trigonal RhCo (space group P-3m1), -1% uniaxial strain along [11-20] / DFT (PBE) / N(E) within ~0.4 eV of EF: 1.235 states/eV per atom / maximum local spin moment: 1.814 μ_B / total energy per atom referenced to zero strain: 1.331 meV per atom / uniaxial stress (+ tensile, − compressive): -3.313 GPa
CdI2-type zirconium diselenide / SevenNet-0 (machine-learned potential) (remark: doubtful: it includes the strain energy of another functional's geometry) / total energy with respect to the P42/nmc structure: -151.4 meV per atom